V_Ba[0] in BaCuV2O7 (Pnma, #62) (μ_Ba at the Ba-rich limit) was studied in r2SCAN, where its unrelaxed E_form equals 10.68 eV and its change in net magnetic moment equals 0.0 Bohr magnetons.

Within r2SCAN, V_Bi[0] in Bi2WO6 (bismuth tungstate) (Pca2_1, #29) (lattice site 4a (0.02 0.58 0.49), μ_Bi at the Bi-rich limit) is found to have an unrelaxed E_form of 8.99 eV and a change in net magnetic moment of 1 Bohr magnetons.

A neutral O vacancy in Bi6TeO12 (R-3) (site 18f at 0.04 0.17 0.88, O-rich) was studied in r2SCAN, where its unrelaxed E_form equals 3.30 eV and its change in net magnetic moment equals 0.0 Bohr magnetons.

V_Zr[0] in Zr4Zn2N (Fd-3m, #227) (Zr-rich chemical potential, lattice site 16c, frac. coords. [0, 0, 0]) was studied in r2SCAN, where its unrelaxed E_form equals 2.26 eV and its change in net magnetic moment equals 0.0 Bohr magnetons.

V_Tm[0] in TmRe2 (P6_3/mmc, #194) (μ_Tm at the Tm-rich limit) was studied in r2SCAN, where its unrelaxed E_form equals 4.94 eV and its change in total magnetization ΔM (4f moments not counted) equals 0.0 Bohr magnetons.

V_O[0] in orthorhombic perovskite scandium aluminate (Wyckoff 8d, x = 0.19, y = 0.56, z = 0.69, oxygen-rich growth) was studied in r2SCAN, where its unrelaxed E_form equals 6.94 eV and its change in net magnetic moment equals 0.0 Bohr magnetons.

Within r2SCAN, V_La[0] in LaCo2AsN (Cmcm, #63) (μ_La at the La-rich limit) is found to have an unrelaxed E_form of 5.27 eV and a change in net magnetic moment of 0.0 Bohr magnetons.

V_N[0] in Ti3VN4 (Pm-3m, #221) (nitrogen-rich environment, lattice site 3d at (x, y, z) = (0.5, 0, 0)) was studied in r2SCAN, where its unrelaxed E_form equals 3.17 eV and its change in net magnetic moment equals 0.0 Bohr magnetons.